amorphous Al2O3 capacitor with Mo(110) electrodes and 6.2 excess O atoms per nm², O atom (bonded to 2 Al at 1.72 to 1.86 Å and 1 La at 2.29 Å; bonded to the added La; 3.5 Å into the amorphous Al2O3 from the electrode's outer plane) at La on Al's site (2.4 Å into the amorphous Al2O3 from the electrode's outer plane) in a stack by LAK ΔSCF on r2SCAN geometries (remark: atoms' shifts narrowly missed their lab check; one small model of the interface; the stack has a lower, rebuilt form; the shift's zero is unsure by a few tenths of an eV) -> O 1s binding energy shift with respect to the average in defect-free amorphous Al2O3 at 3–5.5 Å from the metal -1.25 eV
reaction HF* → F* + H* on Si-terminated IrSi(011) (axes b < a < c) precovered with 10.2 F per nm², slab cell with a surface area of 1.57 nm² by optB88-vdW//rev-vdW-DF2 (remark: the same calculation in rev-vdW-DF2 missed its lab check on clean surfaces' barriers; the layer has a lower arrangement that the search missed; the surface itself rearranges; counts from the reactant's rearranged layer; the search may have missed a lower arrangement of the layer; may include a further rebuilding of the surface) -> transition-state energy relative to the gas-phase reactant 0.55 eV, ΔE_a,app (covered − clean), with gas-phase reference states 0.66 eV
Mo(110), with half a layer of O in threefold hollows (2×1), band of the antisymmetric deformation of CH3 bonded to N (3 modes per cell) at the reacting site after the step SiMe3(NMe2) → SiMe3* + NMe2*, 1.1 nm² cell by r2SCAN+rVV10 (remark: the product may have lower forms) -> fraction of the band's vibrational character from the assigned motion 73 %
interstitial Pt inside the layer in free-standing monolayer 2H-MoTe2 by HSE (remark: such values missed their lab check) -> (+2/+1) CTL above the VBM -0.24 eV, (+2/+1) CTL below the CBM 1.81 eV, charge-state transition energy E(+2/+1) on the absolute vacuum scale -5.46 eV, (+1/0) CTL above the VBM 0.33 eV, (+1/0) CTL below the CBM 1.24 eV, charge-state transition energy E(+1/0) on the absolute vacuum scale -4.88 eV
the reaction CCHCHCC* → CCHCHC* + C* on Al/Ru-terminated RuAl(110) by RPBE//rev-vdW-DF2 -> intrinsic activation energy of the surface step, from the adsorbed reactant 1.28 eV
HfO2(-111) (monoclinic, fluorinated, F coverage 18.3 nm⁻²), F atom (bonded to H, and to Hf of the surface; donating an H bond to F) of intact adsorbed HF, adsorbate coverage of 0.76 per nm² by HSE06 ΔSCF on r2SCAN+rVV10 geometries (remark: its lab check passed, but had no case like this; the surface is metastable, as it has a lower form; a bond of the surface opens) -> E_B(F 1s) (adsorbate-free surface E_vac = 0, calibrated to one experimental line) 693.69 eV
diffusion of the interstitial N along the coincidence interface of RuAl(110) with Si-terminated 3C-SiC(111), 13:20 coincidence cell, rotation angle 16.1°, SiC strained by 0.8% and -1.3% by GGA-PBEsol (remark: the same calculation in r2SCAN missed its lab check; an idealized interface) -> migration activation energy E_a,m parallel to [001] 2.09 eV, migration activation energy E_a,m parallel to [1-10] 2.09 eV, lowest-direction migration energy relative to bulk 0.29 eV, migration barrier in the easiest direction minus the bulk's, plus the segregation energy -0.89 eV
oxygen-doped InSb (F-43m) with a dopant concentration of 2.3×10²⁰ atoms/cm³ (1.56% of the antimony replaced), periodic dopant array, charge state q = 0, cell fixed to the undoped r2SCAN+rVV10 lattice, no SOC by r²SCAN (remark: not checked against measurements) -> valence-band shift ΔE_v relative to the undoped crystal, aligned at the host cores -0.034 eV, VBM spectral weight 93 %, atom-projected weight of O at the valence band edge E_V 0.4 %
clean w-ZnO(10-10), etch step *OH + *OH → *O + H2O(g) (H2O forming from OH and a neighbouring OH; once the site has reacted with 2 HBr), A_cell = 1.34 nm² by r2SCAN+rVV10 (remark: not checked against measurements; includes a rearrangement after desorption) -> E_des of the gaseous product 1.01 eV
amorphous gallium-zinc oxide (2:1 Ga:Zn), Ga atom (bonded to 4 O; 3.50 Å from the defect) at an O vacancy (charge 0; the missing O was bonded to 3 Ga; nearest metals Ga at 1.4 Å, Ga at 1.9 Å, Ga at 2.7 Å, Zn at 3.2 Å and Ga at 3.5 Å) by LAK on r2SCAN geometries (remark: such values missed their lab check; a learned potential made the glass) -> ⁷¹Ga quadrupolar coupling constant C_Q 9.6 MHz
Ge(111), with one H on each top Ge atom, etch step (*Ge)3GeH + N2O(g) → (*Ge)2GeH-O-*Ge + N2(g) (N2O inserting O into the Ge-Ge back bond), 1.25 nm² cell by r2SCAN+rVV10 (remark: not checked against measurements) -> pre-reaction adsorption energy (negative = favorable) -0.15 eV, E(separated products) − E(separated reactants) -2.14 eV, relative energy of the adsorbed product state (separated reactants = 0) -2.23 eV, E_des of the gaseous product 0.09 eV
pristine Nb(110), ordered monolayer of the amine C4H11N (R-NH2 → RNH2*, R = butyl), packing density 3.72 molecules/nm², 2 per supercell by rev-vdW-DF2 (remark: this kind of calculation missed its lab check) -> SAM thickness (uncoated surface's top atom to molecules' top atom, H atoms excluded) 5.5 Å
Al(iPr-amd)I adsorbed on Al-terminated NiAl(100), iPr-amd: N,N'-diisopropylacetamidinate by RPBE//rev-vdW-DF2 (remark: the same calculation in rev-vdW-DF2 missed its lab check; some starts fell apart, so it may be short-lived) -> formation energy relative to Al(s), CH4(g), NH3(g), HI(g) and H2(g) 6.12 eV
hafnium zirconate (HfZrO4) (Pc), Si-W pair (Si_{Hf}–W_{Hf}), polar orthorhombic phase, Hf and Zr in alternate (001) planes, charge -1, spin 3/2, about C1 symmetry, nucleus: O with 1 Si at 1.67 Å and 2 Zr at 2.16 to 2.32 Å, 3.15 Å from the atom with the most spin by HSE -> Fermi contact hyperfine coupling a_iso of ¹⁷O -5.13 MHz, electron–nuclear dipolar coupling constant T for ¹⁷O (A∥ = A_iso + 2T) -0.99 MHz, nuclear quadrupole coupling constant of ¹⁷O -4.72 MHz, electric field gradient asymmetry parameter 0.28, site spin magnetisation (Voronoi-cell integration) 0.031 electrons, spin-up minus spin-down s occupation in the atom's PAW sphere 0.002 electrons
RuO2 (P42/mnm), Cl trapped at a vacancy of Ru by r²SCAN (remark: not checked against measurements; run without spin, though r2SCAN would give the crystal moments) -> log10 of the vacancy concentration per host atom required to trap 50% of the Cl at 100 °C -43.9, log10 of the vacancy concentration per host atom required to trap 50% of the Cl at 400 °C -24.5, log10 of the vacancy concentration per host atom required to trap 50% of the Cl at 800 °C -15.4
cubic cobalt disilicide (CoSi2) (Fm-3m), Pd randomly substituted for Co, c = 12.1/100 per lattice site, or 36% relative to Co sites only by GGA-PBEsol -> typical d_NN(Pd–Pd) 3.83 Å, typical nearest-neighbor distance from Pd to Co 3.82 Å, typical nearest-neighbor distance from Pd to Si 2.43 Å, typical d_NN(Co–Co) 3.79 Å, typical nearest-neighbor distance from Co to Si 2.28 Å, typical d_NN(Si–Si) 2.58 Å